Simulation summary

hexagonal Sn6V6Y (P6/mmm, hexagonal) was studied in GGA-PBEsol, where its net magnetic moment μ equals 0.00 μB per atom.

Within the RPA on the bulk modulus (on r2SCAN's orbitals), hexagonal InTi2C (P63/mmc, hexagonal) is found to have a bulk modulus K calculated within the RPA of 134 GPa. Experimentally, it has a bulk modulus of 148 GPa (MAX phase).